Mg$_2$Co$_3$Ga (R$\bar{3}$m, rhombohedral), neutral Co monovacancy (VCo), 24-atom simulation cell, with respect to the elemental phases by PET-OMat-S (machine-learned potential) => E$_{form}$ 1.09 eV